- ordered Zr₀.₇₅Ti₀.₂₅O₂ (space group P4̄3m), +1.6% biaxial strain in the (001) plane, other dimensions held: GGA-PBEsol (remark: without LO-TO splitting) ω_max(Γ) 707 1/cm
- fluorite-type strontium dichloride (space group Fm3̄m), -2.4% uniaxial strain along [110]: MACE-MPA-0+D3(BJ) (machine-learned potential) (remark: without LO-TO splitting) ω_max(Γ) 186 1/cm